Simulation summary

MgIn in #166 by r2SCAN meta-GGA -> electrons per atom (filled shells, In 5s) 1.5, band centre from the Fermi level (filled shells, In 5s) -5.15 eV, electrons per atom (filled shells, In 5p) 2.7, band centre from the Fermi level (filled shells, In 5p) -2.87 eV
Cs4FeSe4 in #137 by r²SCAN+rVV10 -> net magnetic moment 0.44 μB per atom
FeIr in #62 by r2SCAN meta-GGA -> states at the Fermi level per eV per atom of its element (Fe 3d) 0.64, states at the Fermi level per eV per atom of its element (Ir 5d) 0.70
Gd2CoZnAs2O2 in P-4m2 by r2SCAN meta-GGA -> formation energy -1.92 eV per atom
CaPdPt2 in R-3m by r2SCAN meta-GGA -> mean Bader charge (Ca) 1.44 e, mean Bader charge (Pd) -0.24 e, mean Bader charge (Pt) -0.60 e
BaSr4Ca4 in #139 by r2SCAN meta-GGA -> elastic constant (C11) 26.4 GPa, elastic constant (C12) 2.0 GPa, elastic constant (C13) 11.5 GPa, elastic constant (C33) 18.4 GPa, elastic constant (C44) 12.4 GPa, elastic constant (C66) 3.1 GPa
CaMnGe in #129 by r2SCAN meta-GGA -> bulk modulus 57 GPa
TlPaGeO5 in #15 by r2SCAN meta-GGA -> electron mass (at 11° from [101]) 33 m_e